When NbWMo6 [P4/mmm] is calculated with optPBE-vdW, the D(E) averaged from about 0.4 eV below to about 0.4 eV above E$_F$ is 0.527 states/eV per atom.
When orthorhombic GaMn$_4$Ge [Cmcm] is calculated with SevenNet-l3i5 (machine-learned potential), the bulk modulus is 71 GPa.